Calculated properties

Formula	Symmetry	Case	Theory	Remark	Result
CH3CH(CH3)NC(CH3)NC(CH2)CH2* → CH3C(CH3)NC(CH3)NC(CH2)CH2* + H* on Cu(111)	-	-	rev-vdW-DF2	this method missed its lab check	forward activation barrier from the adsorbed reactant 1.25 eV
4H-structured YAlO3	-	cell relaxed at zero pressure	r2SCAN+rVV10	not checked against measurements; the 4H hexagonal cell's phonons weren't tested	total energy with respect to the perovskite phase 578.9 meV per formula unit
amorphous SiO2 with 4.1 OH per 100 Å² of surface	-	reaction O-H* + RuCp2 → O-Ru(C5H5)* + CpH (RuCp2 = bis(cyclopentadienyl)ruthenium) at a full inhibitor layer of acetic acid (bound by AcOH + OH* → C2H3O2* + H2O; 3.4 per nm²), less one molecule per cell,, 1.45 nm² supercell	ωB97M-V//r2SCAN+rVV10	not checked against measurements; one patch of a glass that a learned potential made; the slab has a lower form	energy of the transition state with respect to the separated reactants 1.94 eV; E_a from the adsorbed state 2.63 eV; inhibitor-induced shift in transition-state energy (inhibited minus uninhibited surface, each at its best site) 1.13 eV; adsorbed-product state energy with respect to the isolated reactants 0.87 eV; reaction energy from the separated reactants to the separated products 2.03 eV
AlN	P63mc, No. 186	ordered alloy with silicon at a site fraction x = 1/8 on the nitrogen sublattice, WZ structure, P3m1 Al8N7Si cell, charge state q = 0, (10-10)[-12-10] shear loading, other σ_ij = 0	DFT (PBEsol)	-	Cauchy shear stress at 21% shear strain 9.95 GPa; Cauchy shear stress at 24.5% shear strain 10.8 GPa; Cauchy shear stress at 26.5% shear strain 11.0 GPa; Cauchy shear stress at 28% shear strain 11.0 GPa; Cauchy shear stress at 28.4% shear strain 10.8 GPa; Cauchy shear stress at 28.9% shear strain 10.4 GPa
CH3C(CH2)CH3* → CH3C(CH)CH3* + H* on Ru(10-11)	-	-	RPBE//rev-vdW-DF2	not checked against measurements	reaction energy relative to isolated adsorbed species, without coadsorbate interactions -0.34 eV
monoclinic HfO2	-	Si-on-Hf substitution adjacent to a Si-on-Hf substitution, charge 0, C1 symmetry, local vibrational mode: the 2nd highest of 2, mainly a stretch of O-Si	r2SCAN meta-GGA	its lab check passed, but had no case like this; may lie within the host's longitudinal optical band	harmonic isotope shift for ²⁸Si → ³⁰Si at both Si atoms of the defect -8.3 cm⁻¹; ¹⁶O → ¹⁸O isotope shift of the harmonic frequency for an O atom 1.66 Å from the defect Si atom -21.0 cm⁻¹
freestanding ZrO2 membrane with (112) faces and 8 cation layers, derived from the tetragonal P42/nmc polymorph	-	indexed to lattice parameters 3.6, 3.6 and 5.2 Å, clean slab with relaxed in-plane lattice vectors, areas of the bulk-truncated slab	HSE06 on r2SCAN+rVV10 geometries	not checked against measurements; the film left that phase as it relaxed, and what it became depends on the search; the k-mesh can miss a band edge	mean IE of the two faces 7.64 eV; electron affinity χ (two-surface average) 2.54 eV; calculated bandgap (counting any surface states) 5.10 eV
2H-MoS2	P63/mmc	C on S's site next to interstitial H, 2H polytype, at the measured lattice, charge -1, C3v symmetry, local vibrational mode: the 4th highest of 5, 2-fold degenerate	r2SCAN meta-GGA	-	ω_harm 548 cm⁻¹; ω_harm (defect H → D) 503 cm⁻¹; harmonic frequency with ¹³C substituted for ¹²C at the defect C atom 530 cm⁻¹
Si(111)(2×2) + 5.2 H/nm², adsorbed on the bare adatom–rest-atom surface	-	1.53 nm² surface cell	RPBE//r2SCAN+rVV10	a rebuilt layer, which a real surface needn't reach; r2SCAN+rVV10 missed its lab check on level shifts	vacuum level shift relative to the unmodified surface, referenced to the electrostatic potential deep in the slab -0.08 eV
reaction cyclo[C(CH2CH3)CH2CH2CHCH]* → EtCpH* + H* on Si-terminated IrSi(011) (axes b < a < c)	-	EtCpH: 1-ethylcyclopentadiene	harmonic transition-state theory on RPBE//rev-vdW-DF2	-	200 °C forward rate constant, log10(k/s⁻¹) 1.1; 300 °C forward rate constant, log10(k/s⁻¹) 3.2; 400 °C forward rate constant, log10(k/s⁻¹) 4.7; log10 of the reverse rate constant in s⁻¹ at 300 °C, per site at unit coverages 3.6
a-InGaZnO4	-	In atom (bonded to 5 O; to 6 O without the defect; 2.54 Å from the defect) at an O vacancy (charge 0; the missing O was bonded to 1 In, 1 Ga and 1 Zn; nearest metals Zn at 1.7 Å, Ga at 1.7 Å, In at 2.5 Å, Ga at 2.6 Å and In at 2.9 Å)	r2SCAN meta-GGA	not checked against measurements; a learned potential made the glass; includes a lasting rearrangement of the glass; with the core hole its sign may differ	initial-state chemical shift of the In 1s binding energy from its mean in the defect-free film 0.51 eV; initial-state In 1s core-level shift (CLS) from the same atom's binding energy in the pristine structure 0.47 eV
zinc blende Si0.5Ge0.5	-	B-on-Ge substitution adjacent to a P-on-Si substitution, an ordered alloy, charge 0, atom: P with 1 B at 2.07 Å and 3 Ge at 2.43 to 2.44 Å, part of the defect	HSE06 ΔSCF on r2SCAN geometries	such values missed their lab check, which had only other elements; one k-point can split like atoms by about 0.3 eV	P 2p core-level binding energy shift relative to substitutional P on the Ge site in charge state +1 -0.46 eV
(11-20)-oriented 180° wall in LiNb0.500Ta0.500O3 (R3c)	-	the Y wall, one random arrangement of 220 sites	r2SCAN+rVV10	not checked against measurements	domain wall formation energy (DWE) 125 mJ/m²; average activation energy per unit wall area for moving a flat domain wall by one step 31 mJ/m²
Pt atom occupying an Ta site in amorphous Ta50Si20N30	-	averaged over sites	RPBE on r2SCAN geometries	not checked against measurements; a learned potential made the glass	substitution energy with bulk Pt and bulk Ta as reference states 0.83 eV
SiCl4 adsorbed on Si-terminated NiSi2(111) precovered with 2.6 Me-amd per nm²	-	1.54 nm² cell, Me-amd: N,N'-dimethylacetamidinate	RPBE//rev-vdW-DF2	the same calculation in rev-vdW-DF2 missed its lab check on clean surfaces	adsorption energy (negative values indicate binding) 1.04 eV
aqueous [Pb(C2H3O2)(H2O)3]⁺	-	roughly square pyramidal, singlet, ligand bound by 2 carboxyl O; ligand, in any protonation state: acetate	B3LYP-D4/C-PCM with 12 explicit outer waters	-	d_av(Pb–O_carboxyl) 2.616 Å; average Pb–O_w bond distance 2.571 Å; count of donated hydrogen bonds to outer-sphere water 6; number of H-bonds accepted by the solute from the outer waters 4
substitutional Ga at the Al site 4.3 Å below the Al/Rh-terminated RhAl(110) surface	-	-	rev-vdW-DF2	-	vertical position of Ga above the clean surface's outermost atoms -4.31 Å; off-site relaxation distance of gallium 0.00 Å; Ga–Rh NN distance 2.55 Å; Ga–Al NN distance 3.00 Å; Bader charge on Ga 0.56 e; largest shift in a host atom's position 0.02 Å
gas-phase reaction AlMe2(iBu) → AlHMe2 + Me2C=CH2	-	-	CCSD(T)//PBE0-D3(BJ)	not checked against measurements	reaction enthalpy ΔH_r at T = 298 K 101.4 kJ/mol
the reaction Ru(acac)3* → Ru(CH3C(O)CC(CH3)O)(acac)2* + H* on Al-terminated RuAl(100) precovered with 1.2 acac per nm²	-	1.61 nm² cell, acac: acetylacetonate	rev-vdW-DF2	this method missed its lab check on clean surfaces' barriers; the barrier may be too high, as the path starts above the reactants' lowest state	forward activation barrier from the adsorbed reactant 2.27 eV; E_TS(covered) − E_TS(clean), both relative to the gas phase 0.00 eV
adsorbate-free CoSi2(111) cut to expose an intact Si-Co-Si sandwich layer	-	Cl atom (bonded to Si of the surface; one of 2 alike) of reacted WCl5 (split into Cl2W (on Co and Si), 2 × Cl (on Si) and Cl (on Co and Si)), areal coverage of 0.91 per square nanometer	r2SCAN ΔSCF on r2SCAN+rVV10 geometries	not checked against measurements; other products may be lower	ΔBE(Cl 2p3/2) vs. Cl bonded to H in HCl(g) (adsorbate-free surface work function Φ added) -3.89 eV; Cl 2p3/2 XPS shift due to initial-state effects, relative to H-bound Cl in HCl vapor, after adding the work function of the surface without adsorbate 0.04 eV; final-state relaxation contribution to the Cl 2p3/2 chemical shift from chlorine bonded to hydrogen in the free HCl molecule, vacuum-referenced by adding the adsorbate-free surface's work function -3.93 eV
CH2NH* → CH2* + NH* on Mo(111)	-	-	rev-vdW-DF2	this method missed its lab check	forward activation barrier from the adsorbed reactant 0.90 eV; E_TS − E(gas-phase reactant) -1.48 eV
WO3	P21/c, No. 14	As interstitial	r2SCAN meta-GGA	-	shortest As–O bond length, q = +3 1.86 Å
beta1-V2H	-	crystal structure from r2SCAN, cell edges b, a, c in order of increasing length	LAK	the lattice has imaginary phonons at 295 K in one or more functionals	⟨v_F⟩ 4.50 ×10⁵ m/s
gaseous RhMe3	-	name: trimethylrhodium	ωB97M-V//ωB97X-D3(BJ)	not checked against measurements	vertical ionization potential 8.01 eV; adiabatic ionization energy (AIE) 7.90 eV; adiabatic electron affinity EA_ad 0.48 eV